DFT results

## tetragonal GaGeV8S16 (No. 115)
HSE06 results
calculated electronic band gap: 0.89 eV

## Mn2UNpO8 (Cmmm)
r2SCAN+U results
density of states effective mass for electrons: 3.7 m_e
NC (300 K): 1.8e+20 cm^-3
energy separation to the next conduction band of the same spin: 0.18 eV
exchange splitting between the conduction band minima of the two spin channels: 0.51 eV
hole effective mass: 0.88 m_e
effective hole mass for density of states calculations: 0.92 m_e

## orthorhombic C3H9Cl3MnN2O2 (No. 29)
r2SCAN+U+rVV10 results
CBM effective mass: 13.00 m_e

## NbGeSb (P4/nmm)
r2SCAN results
unscreened free-electron (Drude) plasma energy: 2.23 eV
minimum unscreened plasma energy over polarizations: 2.06 eV
lowest-energy plasmon: 18.65 eV
total solar absorptance of an opaque surface: 51 %
T_vis of a 10 nm film: 18 %
hyperbolic spectral bandwidth Δ(ħω): 0.00 eV

## SrLa2GeN4 (Cmcm)
r2SCAN results
bulk modulus divided by modulus of rigidity: 2.18
longitudinal sound velocity vL: 5.40 km/s
transverse acoustic velocity: 2.88 km/s
Debye-averaged speed of sound: 3.22 km/s
Debye temperature: 371 K
minimum lattice thermal conductivity κ_min: 0.93 W/mK

## monoclinic ZrSn(PO4)2 (No. 12)
r2SCAN results
E_hull: 59 meV/atom
E_coh: 5.77 eV/atom
calculated density: 3.95 g/cc
formation energy per atom including spin-orbit coupling: -2.567 eV/atom

## rhombohedral TiTa(PO4)3 (No. 161)
r2SCAN results
average net Bader charge per Ti atom: 2.50 e
average net Bader charge per Ta atom: 3.18 e
average net Bader charge per P atom: 3.93 e
average net Bader charge per O atom: -1.46 e

## SrGa2S4 (Fddd)
r2SCAN results
minimum gallium–sulfur bond distance d_min: 2.25 Å
minimum strontium–sulfur bond distance d_min: 3.11 Å